First-principles data

Al3GaSb4 (0.65 µm, 1e15 cm⁻³ doping); band-to-band tunnelling in the simulated diode, from HSE06-matched PBE bands (remark: an upper limit); log₁₀ J_tun at breakdown -20 A/cm²
cubic Ga7Pt3 (Im-3m, No. 229), (111)-oriented surface; DFT (r2SCAN); surface energy γ 0.98 J/m2
hexagonal Ag2Ba (P6/mmm, No. 191), (11-22)-oriented surface; DFT (r2SCAN); surface energy γ 0.57 J/m2
rhombohedral Y4C2PI (R-3m, No. 166); r²SCAN+rVV10; ΔHf -1.08 eV atom⁻¹